Calculated properties

formula	system	functional	remark	activation energy of the vacancy hop relative to Mo's own (barrier difference less binding) [eV]
B substituted at the Mo position in non-crystalline MoN	arithmetic mean over sites	PBEsol on r2SCAN geometries	not checked against measurements; a learned potential made the glass; other atoms move most in some hops; only 1 site gave a value; sites were chosen for an easy hop of the host's atom	-0.22